Simulation summary

At the PBEsol level, the band of the O-H stretch of OH bonded to Si (one mode per cell) at the reacting site after the step Hf-O-H* + TiCl4 → Hf-O-TiCl3* + HCl (earlier: HfCl4 binds at O-H and loses Cl as HCl, then H2O replaces the grafted group's Cl with OH, releasing HCl (three times)) on Q³ α-cristobalite SiO2(101) surface (4.9 SiOH nm⁻²) (1.6 nm² per periodic cell) (remark: not checked against measurements; the product may have lower forms) shows an infrared intensity (per cell, field normal to the surface) of 1.7 km/mol.